DFT results

r²SCAN on r²SCAN+rVV10 geometries predicts that an isolated slab with 6 metal-atom layers built from bulk P42/nmc Hf0.5Zr0.5O2 in the (110) orientation (3.6 x 3.6 x 5.2 Å reference cell for hkl, interleaved Hf and Zr planes, top and bottom surfaces each with 3 H2O adsorbed per 26 Å² cell) (remark: the same calculation in r2SCAN+rVV10 missed its lab check; the bare film is only metastable) has an energy change from the bare film (per H2O taken up, negative if favorable) of -1.373 eV.
HSE06 on r²SCAN+rVV10 geometries gives an unsupported (010) nanosheet comprising 6 cationic layers of orthorhombic Pca21-ZrO2 (polarization along c, fluorine substituted for oxygen 2:1 on both surfaces, 2 O replaced per surface per 27 Å² cell) (remark: not checked against measurements; the bare film is only metastable; it may have no barrier to the lower form; only metastable) an energy change from the bare film (per O replaced by 2 F, taking up HF and giving off H2O, negative if favorable) of -2.297 eV and a change in ionisation energy from the bare film (from the bulk band edge, mean of both faces) of 1.28 eV.
r²SCAN+rVV10 gives an unsupported (011) nanosheet comprising 8 cationic layers of orthorhombic Pca21-HfO2 (bulk polarization along c, 1×2 supercell, OH⁻ on the positive termination and H⁺ on the negative one, each at a coverage of 1 per 74 Å² cell) (remark: not checked against measurements; includes the effect of the field from its faces' net charge; the bare film is only metastable) an energy change from the bare film (per pair of charges put on the faces, taking up H2O, negative if favorable) of -3.480 eV.
r²SCAN on r²SCAN+rVV10 geometries predicts that the 6-cation-layer free-standing (0001) slab of hexagonal wurtzite ZnO (P63mc) (2×2 periodicity, ion pairs adsorbed at 2 per 36 Å², OH⁻ on the positive side and H⁺ on the negative side) (remark: not checked against measurements; the bare film is only metastable) has an energy change from the bare film (per pair of charges put on the faces, taking up H2O, negative if favorable) of -3.070 eV.